compound, space group, case, method, O vacancy formation energy E_vac at the surface [eV]
BaCaV2O7 (barium calcium vanadium oxide), "P21/c, No. 14", element: O, r2SCAN+U, 4.71
MgMn5O8 (magnesium manganese oxide), "I-4m2, No. 119", -, r2SCAN+U, 3.97